Calculated properties

β-Si3N4(0001) with mixed NH2 (6.0 per nm²) and NH (6.0 per nm²) termination, reaction N-H* + WCl5 → N-WCl4* + HCl (first ligand exchange), lateral cell area of 1.50 nm² by r²SCAN+rVV10 (remark: other bonds change too) → W–N distance for the bond formed in the reaction, in the product 1.74 Å